DFT results

Within HSE06, La-doped polar orthorhombic Hf0.25Zr0.75O2 (Pca2₁) with La on 12.5% of cation sites and charge-compensating vacancies on 3.12% of O sites (stress-free, one Zr21Hf7La4O62 SQS, monodomain, 1 = long axis, 3 = polarization direction with fluorite as the nonpolar reference) (remark: not checked against measurements; the polar phase is strongly distorted) is found to have an elastic stiffness constant C44 of 68 GPa, an elastic stiffness constant C55 of 52 GPa and an elastic stiffness constant C66 of 73 GPa.
Hf0.75Zr0.25O2:Si (Pca2₁, Si on 6.25% of cation sites) (stress-free, one Hf23Zr7Si2O64 SQS, monodomain, 1 = long axis, 3 = polarization direction with fluorite as the nonpolar reference) was studied in PBEsol (remark: not checked against measurements), where its elastic stiffness constant C44 equals 79 GPa, its elastic stiffness constant C55 equals 45 GPa and its elastic stiffness constant C66 equals 96 GPa.